GaAlBP3 (Imm2); DFT-r2SCAN; calculated band-gap energy: 1.05 eV
RbIrS2 (R3m); r²SCAN0; calculated band-gap energy: 3.31 eV
bromine(I) chloride (BrCl) (Cmcm), -0.5% (100) biaxial strain; HSE06+D3; calculated lowest direct band-gap energy E_dir: 3.353 eV
Mg4ZnSe5 (I4/m); DFT-HSE06; calculated band-gap energy: 1.87 eV
LiScCu4 (F-43m); DFT (LDA) (remark: doubtful: it includes the strain energy of another functional's geometry); heat of formation: -0.18 eV/atom
BaGa2S2Se2 (Cccm), on the lattice of BaAl2S2Se2; DFT-r2SCAN; mean nearest-neighbour (NN) spacing: 2.465 Å; avg. NN distance at the Ga site (4 neighbors): 2.354 Å
Y3TiO (Pm-3m), on the lattice of Y3ZrO; LAK; electronic density of states near the Fermi level (within about 0.2 eV): 1.692 states/eV per atom
Cs2BaPtO4 (I-4m2); AM05; heat of formation: -1.45 eV/atom